Calculated properties

boron at the Σ3 (111)[1-10] symmetric tilt grain boundary in fcc copper (1 solute atom per 0.66 nm²) was studied in r²SCAN (remark: this method missed its lab check), where its segregation energy from interstitial solution in bulk copper to the energetically most favourable site (negative if bound) equals 0.01 eV.